formula, space group, case, functional, remark, result
"In-Ga-Zn oxide (amorphous, 3:2:1 metal atomic ratio)", -, "O atom (bonded to 3 In; 2.60 Å from the defect) at interstitial H (charge +1; as a hydroxyl; nearest metals Zn at 2.3 Å, In at 2.4 Å, In at 2.6 Å, In at 2.7 Å and In at 3.5 Å)", r²SCAN, "not checked against measurements; a learned potential made the glass; without the cell's charged background, about 0.2 eV higher per unit of positive charge; with the core hole its sign may differ", "O 1s binding energy shift in the initial-state approximation, relative to the O mean in the pristine film -0.10 eV; initial-state O 1s core-level binding energy shift relative to the same atom in the defect-free structure 0.26 eV"
oxygen interstitial in low-density a-InGaZnO₄ with a density of 5.53 g cm⁻³, -, "at a site where it rests at charge 0 as a peroxide ion, with O bonded to Zn at 2.06 Å, Ga at 2.28 Å, In at 2.38 Å, and O bonded to Zn at 2.01 Å, In at 2.19 Å, Fermi level at the conduction band minimum, against ½O2", HSE06, "a learned potential made the glass; not checked against measurements, and a related check on crystals missed; a single hole may be bound too weakly; one site in one model", "defect formation energy, q = -1 -0.04 eV"
"ZrO₂ in the tetragonal P42/nmc structure with In replacing 6.25% of the cations, charge-balanced by vacancies on 1.56% of the O sites", -, "epitaxially strained to the (001) plane of the polar phase at -2% biaxial strain, in its own lowest-energy orientation, single Zr₃₀In₂O₆₃ SQS", r²SCAN+rVV10, this method missed its lab check, energy above the polar Pca2_1 film 1.5 meV per formula unit
cubic boron monophosphide, -, "Sc dopant on a B site, atoms exchanged with reservoirs of the pure elements", HSE06, a hybrid suits this metal reservoir poorly; not checked against measurements, "defect formation energy E^f for a mid-gap Fermi level 3.93 eV; energetically most favorable charge state, Fermi level halfway between VBM and CBM 0.00 e; E_form at the VBM (q = +1) 3.46 eV; E_form at the VBM (q = 0) 3.93 eV"
"Mg/ZrN(100) (single adatom, bare surface)", -, -, transition-state theory on r²SCAN+rVV10, this method missed its lab check on barriers; the program warned about an electronic state, per-path rate constant for hopping in the lowest-barrier direction at 25 °C 29000 s⁻¹; per-path rate constant for hopping in the lowest-barrier direction at 100 °C 1.4e+06 s⁻¹; per-path rate constant for hopping in the lowest-barrier direction at 250 °C 1.3e+08 s⁻¹; per-path rate constant for hopping in the lowest-barrier direction at 400 °C 1.5e+09 s⁻¹
gaseous BMe2(SiCl3), -, name: dimethyl(trichlorosilyl)borane, G0W0@ωB97X-D3(BJ)//ωB97X-D3(BJ), not checked against measurements, "E_B of occupied level 13 (numbered from the HOMO, degenerate levels grouped) 22.6 eV; E_B of occupied level 14 (numbered from the HOMO, degenerate levels grouped) 23.5 eV; E_B of occupied level 15 (numbered from the HOMO, degenerate levels grouped) 25.2 eV; E_B of occupied level 16 (numbered from the HOMO, degenerate levels grouped) 26.2 eV"
amorphous indium gallium oxide with an atomic In:Ga ratio of 1:5, -, "O atom (neighbours Ga at 1.85 Å (which has 4 O), Ga at 1.96 Å (4 O), Ga at 1.97 Å (4 O); 1.74 Å from the defect) at an O vacancy with one H 3.0 Å away (charge 0; as H on metal; the missing O was bonded to 3 Ga; the metals nearest to the vacant site are Ga at 1.6 Å, Ga at 1.8 Å, Ga at 2.2 Å, Ga at 3.5 Å and Ga at 3.5 Å)", r²SCAN, not checked against measurements; a learned potential made the glass; this form is never the stable one in HSE06, isotropic component of the ¹⁷O hyperfine tensor -105 MHz; ¹⁷O hyperfine coupling A_xx (smallest-magnitude principal value) -94.0 MHz; ¹⁷O hyperfine tensor eigenvalue of second-largest magnitude -94.0 MHz; largest-magnitude ¹⁷O A-tensor principal component -128 MHz
NbSi2, P6222, Ni on Nb's site, PBEsol on r²SCAN geometries, not checked against measurements, "defect formation energy of dissolved Ni, chemical potentials fixed by bulk Ni and bulk Nb 2.32 eV"
silylation channel of the gas-phase RuF₅ + Si₂Cl₆ reaction leading to Ru(SiCl₃)F₄ + SiCl₃F, -, -, r²SCAN-D4 on a saddle from the learned potential OrbMol-v2, not checked against measurements; DFT didn't confirm this saddle, "transition-state electronic energy relative to the separated reactants (quartet path, step 1 of 2) -34.0 kJ/mol; transition-state electronic energy relative to the separated reactants (quartet path, step 2 of 2) -67.6 kJ/mol"
Sr in place of Hf at the head-to-tail 90° domain wall on (011) in polar orthorhombic (Pca21) HfO2, -, "a twin that exchanges b and c, by the operation (a,c,b), charge -2, defect at (0, 0, 0) of the non-polar parent's cell, one defect per 74 Å² of wall, wall moving with oxygen staying in its cation tetrahedron", r²SCAN on r²SCAN+rVV10 geometries, "not checked against measurements; the periodic cell distorts the wall's potential step; the wall slides freely from some places; uncorrected for its images' field, which can attract the wall", "overall energy barrier for the domain wall to pass the defect, easier direction 0.410 eV; overall energy barrier for the domain wall to pass the defect, harder direction 0.594 eV"
"unsaturated bond on a Si atom bonded to three O atoms, close to the interface of SiO₂ on Si₀.₅Ge₀.₅(001) strained to match Si", -, "3.6 Å into the amorphous SiO2 from interface 2, total charge 0, reaction: Si• + H2S → Si-SH + H", HSE06, one path at one site in one model; not checked against measurements, "energy change from the isolated neutral dangling bond and gaseous H₂S to the initial state 0.07 eV; TS energy referenced to the separated reactants, neutral dangling bond and gas-phase H₂S 0.26 eV; FS energy referenced to the separated reactants, neutral dangling bond and gas-phase H₂S 0.20 eV"
"In-Ga-Zn oxide (amorphous, 1:1:2 metal atomic ratio)", -, nearest metal to an H on metal at an O vacancy holding one H (charge -1; with two electrons trapped on metals), r²SCAN ΔSCF, "not checked against measurements; a learned potential made the glass; without the cell's charged background, about 0.2 eV higher per unit of positive charge; some sites may ionize in a larger cell; some sites include a lasting rearrangement of the glass; most sites are probably less stable than at charge +1", "Zn 2p core-level shift (CLS) averaged over 18 Zn sites and referenced to the mean Zn binding energy in the defect-free film 0.13 eV; lowest Zn 2p chemical shift from the mean zinc binding energy in the defect-free film (18 sites where the atom is zinc) -0.50 eV; highest zinc 2p binding-energy shift among the 18 sites occupied by zinc, with that element's mean in the defect-free film taken as zero 0.59 eV"
"a single V adatom on bare NiSi(010), in the setting Pnma, whose b is the shortest axis", -, -, transition-state theory on RPBE with r²SCAN+rVV10's prefactor, "the same calculation in r2SCAN+rVV10 missed its lab check on barriers; the adatom is metastable, as it's lower once it enters or rearranges the surface; probably depends on the cell's size; functionals disagree on its spin; the thin slab distorts; the surface is metastable, as it has a lower form", single-path hopping rate in the second most favorable direction at 25 °C 5.2e-20 s⁻¹; single-path hopping rate in the second most favorable direction at 100 °C 1.6e-13 s⁻¹; single-path hopping rate in the second most favorable direction at 250 °C 3.8e-06 s⁻¹; single-path hopping rate in the second most favorable direction at 400 °C 0.047 s⁻¹
borophosphosilicate glass with a 3:2:14 molar ratio of boron to phosphorus to silicon (model composition Si₂₈B₆P₄O₇₅), -, "reaction P=O + HCl → P(Cl)-OH of one molecule with one P=O bond, at one 1.45 Å bond picked for a low transition state and for a low product, with the attacked P bonded to 4 O, and the double bond's O to 1 P, in the product", r²SCAN+rVV10, the glass is a bond-switching model, partial charge of the attacked phosphorus from Bader analysis 3.60 e; net charge of the double-bond O atom (Bader partitioning) -1.36 e; q_Bader(Cl of the molecule) -0.59 e; Bader charge q(H) of the transferred atom 0.64 e
am-SiO₂ with 4.1 F per nm² of surface, -, "ligand transfer F* + GaCl3 → Cl* + GaFCl2, which hands Cl to a top Si atom (originally bonded to 3 O and 1 F), surface unit cell of 1.45 nm²", transition-state theory on rev-vdW-DF2//r²SCAN+rVV10, "r2SCAN+rVV10 missed its lab check on barriers; one patch of a glass that a learned potential made; the products lie above the transition state; the surface is metastable, as it has a lower form", "log10 of the rate in s⁻¹ at which a free site reacts over the barrier with the gas at 1 Torr, 150 °C -8.0; log10 of the rate in s⁻¹ at which a free site reacts over the barrier with the gas at 1 Torr, 250 °C -6.3; log10 of the rate in s⁻¹ at which a free site reacts over the barrier with the gas at 1 Torr, 350 °C -5.2; log10 of the surface reaction rate constant in s⁻¹ at 150 °C, from the adsorbed state -2.4; log10 of the surface reaction rate constant in s⁻¹ at 250 °C, from the adsorbed state 0.3; log10 of the surface reaction rate constant in s⁻¹ at 350 °C, from the adsorbed state 2.2"
aqueous OH⁻ attack on the Si-H bond of the silicon native oxide model cluster Si(OSiH₃)₂(SiH₃)-H in the presence of N(CH₃)₄⁺, -, "explicit solvation by 3 extra waters, 1 molar etchant in preassociated form, associative channel, distinct from the lowest channel identified", ωB97M-V/C-PCM//B3LYP-D4, this method missed its lab check, maximum Gibbs energy rise from the reactants or any minimum to a later transition state at 25 °C 28.0 kJ/mol
3C-carborundum, -, "Zr dopant on a Si site, electrically neutral", PBEsol (partly with r²SCAN force constants) + T-matrix, "not checked against measurements; from a small supercell, whose images affect the defect strongly", "lowest resonant phonon-scattering frequency, sharp or broad, from the scattering phase shifts 4.5 THz"
amorphous indium zinc oxide with an atomic In:Zn ratio of 1:1, -, "O atom (bonded to 3 In and 1 Zn at 1.93 to 2.29 Å), quenched sample no. 7, free of defects", HSE06 on r²SCAN geometries, such values missed their lab check; a learned potential made the glass, oxygen-17 quadrupolar coupling C_Q 2.36 MHz
CH₃CH(CH₃)OH* → CH₃C(CH₃)OH* + H* on Ru(0001) with 2.9 trimethylenemethane units per nm² preadsorbed, -, "1.02 nm² cell, tmm: trimethylenemethane", optB88-vdW//rev-vdW-DF2, the same calculation in rev-vdW-DF2 missed its lab check on clean surfaces' barriers, transition-state energy relative to the adsorbed reactant 1.56 eV; transition-state energy referenced to the vapor-phase reactant 1.10 eV
surface-bound O atom on the Al-terminated NiAl(100) slab, -, "1.5 O atoms per nm², energetically preferred site", BEEF-vdW on rescaled rev-vdW-DF2 geometries, the same calculation in rev-vdW-DF2 missed its lab check on pure metals; the clean slab may be magnetic, E_ads(O) vs. H₂O(g) − H₂(g) (exothermic if < 0) -1.89 eV
encounter complex of Al(CH₃)₂Cl and CH₃C(O)OH in the gas-phase protolysis yielding Al(CH₃C(O)O)(CH₃)Cl and CH₄, -, spin singlet, PW6B95-D3(BJ)//ωB97X-D3(BJ), not checked against measurements, "enthalpy minus the summed enthalpies of the isolated reactants, all at 298 K -119.4 kJ/mol"
an extra Ge atom in silicon-rich hydrogenated amorphous silicon nitride (SiN:H) with 13% H, -, mean over cells' lowest sites, PBEsol on r²SCAN geometries, not checked against measurements; the glass is a bond-switching model, (2+/0) CTL above the VBM 0.03 eV
O₂(ads) on CO-precovered Ir(111) with a CO areal density of 7.8 × 10^14 cm⁻², -, 1.03 nm² surface supercell, rev-vdW-DF2, this method missed its lab check on clean surfaces, ΔE_ads (negative for stable adsorption) -1.31 eV; adsorption energy penalty vs. the clean surface (positive = weaker binding) 0.28 eV
GaFI₂ + HI → GaI₃ + HF (gas-phase protonolysis), -, -, CCSD(T)//ωB97X-D3(BJ), -, reaction enthalpy ΔH_r (298 K) -46.0 kJ/mol